Computed values

compound; symmetry; system; theory; remark; surface energy γ [J m-2]
Zn2BeTe3; Cc; (33-1) surface; DFT-r2SCAN; -; 0.35
PtSiS; P213; (302) surface; r2SCAN+rVV10; may be polar; 1.79
Cl1 F1 O2 Sb2; Pc, #7; (210) surface plane; r2SCAN+rVV10; -; 0.22
Tl2Sn2TeS4; C2/c; (11-1) surface; r2SCAN+rVV10; -; 0.34
PbSnGe2Te4; R3m; (01-15) surface; r2SCAN+rVV10; -; 0.41
Ge1 Li1 Sc1; P-62m, #189; (20-21) surface plane; DFT-r2SCAN; -; 1.24
BeAl3As3Se; Pmn21; (110) surface; DFT-r2SCAN; -; 0.63
Y4As3Se; I4/mmm; (100) surface; DFT-r2SCAN; -; 0.70
Au5 Li5 Sb1; P3m1, #156; (0001) surface plane; r2SCAN+rVV10; -; 0.71
Al2 As10 Au3 Ga1 Li10 Zn4; C2, #5; (13-1) surface plane; DFT-r2SCAN; -; 0.55
As1 Sb1 Se1 Te2; P3m1, #156; (01-12) surface plane; r2SCAN+rVV10; -; 0.35
Co4 Cu3 Na1 O12; Im-3, #204; (110) surface plane; DFT-r2SCAN; -; 1.07
(Se6)(Te3Se3); R3; (10-10) surface; r2SCAN+rVV10; -; 0.30
P1 Se4 Y1; P-1, #2; (010) surface plane; r2SCAN+rVV10; -; 0.25
Cs2 Ge1 Pb1; R3, #146; (10-11) surface plane; DFT-r2SCAN; perhaps lowered by a distortion; 0.22
La1 Nb7 O19; P321, #150; (01-12) surface plane; DFT-r2SCAN; -; 1.16
Hf3CoRh2Bi3; I-4m2; (001) surface, no spin; DFT-r2SCAN; may be polar; 1.57
Zr8Ta3SbO26; P1; (311) surface; DFT-r2SCAN; -; 1.15
Al1 Os4 Si3; R3, #146; (02-21) surface plane; DFT-r2SCAN; -; 2.55
Mo1 Ta1; P4/nmm, #129; (110) surface plane; DFT-r2SCAN; -; 2.94
Ge1 Lu3 S2; Immm, #71; (105) surface plane; DFT-r2SCAN; -; 0.89
Al4 Mg1 N10 Ti5; P3m1, #156; (01-13) surface plane; DFT-r2SCAN; -; 2.42
CuAmO2; P63/mmc; (10-10) surface; r2SCAN+U; -; 0.68
Ru3 Sc2 Si1; P63/mmc, #194; (10-12) surface plane; DFT-r2SCAN; -; 1.98